Simulation summary

Task: estimate the DFT (r2SCAN) result for the Ca–Ta complex (CaHf–TaHf) in baddeleyite-type HfO₂ (lowest-energy configuration for each charge state) (remark: the pair may not be bound; one charge would lose its carrier to a band; not checked against measurements).
Answer: trap level E_t − E_v (3−/2−) 4.79 eV, pressure dependence of the (-2/-3) level above E_V, d(E_T − E_V)/dP 31 meV/GPa and pressure coefficient of E_C − ε(-2/-3) -25 meV/GPa